trigonal Sr<sub>3</sub>Au<sub>6</sub>Sn<sub>2</sub>Si (P-3m1) | r2SCAN | ⟨V<sub>Bader</sub>⟩(Sr) 19.8 Å3 | ⟨V<sub>Bader</sub>⟩(Au) 28.4 Å3 | ⟨V<sub>Bader</sub>⟩(Sn) 34.1 Å3 | ⟨V<sub>Bader</sub>⟩(Si) 10.5 Å3
monoclinic WSb<sub>2</sub>S (C2/m) | r2SCAN | optical dielectric constant (real part, 633 nm) 10 | imaginary part of the dielectric constant at a wavelength of 633 nm 13
orthorhombic Rb<sub>2</sub>SbF<sub>5</sub> (Cmcm) | r2SCAN | c-axis hole effective mass 6.2 mₑ | hole effective mass along the b axis 14 mₑ | m<sub>h</sub>* (∥ a) 44 mₑ
orthorhombic Pd<sub>8</sub>Al<sub>2</sub>Ge (Immm) | r2SCAN | size of the Ge NMR quadrupolar coupling C<sub>Q</sub> 11.2 MHz | highest ν<sub>NQR</sub>(Ge) 1.86 MHz
IrPdZn6 (Pmm2) | r2SCAN | elastic stiffness constant C<sub>44</sub> 29.6 GPa | elastic stiffness constant C<sub>55</sub> 55.0 GPa | elastic stiffness constant C<sub>66</sub> 34.3 GPa
triclinic C<sub>7</sub>H<sub>4</sub>FeN<sub>3</sub>O<sub>2</sub>S<sub>2</sub> (P-1) | r²SCAN+rVV10 | elastic stiffness constant C<sub>24</sub> -0.3 GPa | elastic stiffness constant C<sub>25</sub> -1.5 GPa | elastic stiffness constant C<sub>26</sub> 5.1 GPa | elastic stiffness constant C<sub>34</sub> 1.3 GPa | elastic stiffness constant C<sub>35</sub> -4.4 GPa | elastic stiffness constant C<sub>36</sub> -0.7 GPa
rhombohedral Yb<sub>2</sub>MgRuO<sub>6</sub> (R-3) | r2SCAN | V<sub>zz</sub> at the Mg nucleus 0.74 ×10²¹ V/m² | Mg quadrupolar asymmetry parameter η<sub>Q</sub> 0.04 | size of the Mg NMR quadrupolar coupling C<sub>Q</sub> 3.55 MHz | highest ν<sub>NQR</sub>(Mg) 1.07 MHz | V<sub>zz</sub> at the Ru nucleus -8.40 ×10²¹ V/m² | Ru quadrupolar asymmetry parameter η<sub>Q</sub> 0.04
trigonal Zr<sub>3</sub>C<sub>2</sub> (P-3m1) | r2SCAN | compression modulus 146 GPa
Mg2Rh4Zn2B (I4/mmm) | r2SCAN | average QTAIM charge of Mg 1.61 e | average QTAIM charge of Rh -0.91 e | average QTAIM charge of Zn 0.23 e | average QTAIM charge of B -0.03 e
hexagonal BaZnSiO<sub>4</sub> (P6<sub>3</sub>) | r2SCAN | electron eff. mass (ab plane) 0.44 mₑ | m<sub>e</sub>*[001] 0.50 mₑ
orthorhombic Ga<sub>2</sub>GeV<sub>12</sub>S<sub>24</sub> (Imm2) | r2SCAN | magnetic polarization J 0.17 T
K3Ac(BO3)2 (P-3m1) | r2SCAN | distance to the convex hull 0.0 meV/atom | energy of cohesion 5.59 eV/atom | crystal density 3.89 g/cc | formation energy E<sub>f</sub> calculated with spin–orbit coupling (SOC) -2.633 eV/atom